Computed values

1. sodium zinc orthosilicate in Pc: strained cells' levels (r²SCAN, without spin-orbit coupling) valence-band deformation potential 1.2 eV
2. Al2SnTe in I-42d: strained cells' levels (r²SCAN, without spin-orbit coupling) valence-band deformation potential 1.2 eV
3. InGeSe in R$\bar{3}$m, temperature: 600, bands: hse06, carriers: holes, doping: 19: strained cells' levels (r²SCAN, without spin-orbit coupling) valence-band deformation potential 2.6 eV
4. ZnInPS in R3m: strained cells' levels (r²SCAN, without spin-orbit coupling) valence-band deformation potential 3.2 eV
5. CdZnTe$_2$ in I$\bar{4}$2d: strained cells' levels (r²SCAN, without spin-orbit coupling) valence-band deformation potential 2.1 eV
6. CdZnSeS in R3m: strained cells' levels (r²SCAN, without spin-orbit coupling) valence-band deformation potential 1.9 eV
7. La3AlS6 in Cmc21: strained cells' levels (r²SCAN, without spin-orbit coupling) valence-band deformation potential 3.9 eV
8. MgCd$_2$O$_3$ in Cmc2$_1$: strained cells' levels (r²SCAN, without spin-orbit coupling) valence-band deformation potential 0.9 eV
9. HgZnSeS in R3m: strained cells' levels (r²SCAN, without spin-orbit coupling) valence-band deformation potential 2.9 eV
10. SrP in P$\bar{6}$2m: strained cells' levels (r²SCAN, without spin-orbit coupling) valence-band deformation potential 2.7 eV
11. CsLaZnTe$_3$ in Cmcm: strained cells' levels (r²SCAN, without spin-orbit coupling) valence-band deformation potential 1.8 eV
12. BeSnSb$_2$ in I$\bar{4}$2d: strained cells' levels (r²SCAN, without spin-orbit coupling) valence-band deformation potential 2.3 eV
13. GeBr$_2$F$_2$ in C2/c: strained cells' levels (r²SCAN, without spin-orbit coupling) valence-band deformation potential 0.8 eV
14. Cu$_2$Ga$_2$TeSe$_3$ in C2, temperature: 900, bands: hse06, carriers: holes, doping: 19: strained cells' levels (r²SCAN, without spin-orbit coupling) valence-band deformation potential 2.1 eV
15. 10H-silicon carbide in P3m1: strained cells' levels (r²SCAN, without spin-orbit coupling) valence-band deformation potential 4.1 eV
16. orthorhombic germanium monosulfide in Pnma: strained cells' levels (r²SCAN, without spin-orbit coupling) valence-band deformation potential 2.0 eV
17. MgTeO$_4$ in P2$_1$/c, temperature: 900, bands: hse06, carriers: holes, doping: 19: strained cells' levels (r²SCAN, without spin-orbit coupling) valence-band deformation potential 1.0 eV
18. Sr$_5$Sn$_2$P$_6$ in Pbam: strained cells' levels (r²SCAN, without spin-orbit coupling) valence-band deformation potential 3.3 eV
19. Nb$_2$SiTe$_4$ in P$\bar{1}$: strained cells' levels (r²SCAN, without spin-orbit coupling) valence-band deformation potential 1.6 eV
20. Sn$_2$SeS in Pmn2$_1$, temperature: 600, bands: hse06, carriers: holes, doping: 19: strained cells' levels (r²SCAN, without spin-orbit coupling) valence-band deformation potential 4.1 eV
21. AgCd$_2$AlS$_4$ in I$\bar{4}$2m: strained cells' levels (r²SCAN, without spin-orbit coupling) valence-band deformation potential 1.2 eV
22. Sn$_2$SiTe$_6$ in C2/c, temperature: 600, bands: hse06, carriers: holes, doping: 19: strained cells' levels (r²SCAN, without spin-orbit coupling) valence-band deformation potential 2.3 eV
23. Ta$_2$Pt$_3$Se$_8$ in Pbam: strained cells' levels (r²SCAN, without spin-orbit coupling) valence-band deformation potential 1.5 eV
24. Na$_2$GeSe$_3$ in P2$_1$/c: strained cells' levels (r²SCAN, without spin-orbit coupling) valence-band deformation potential 0.5 eV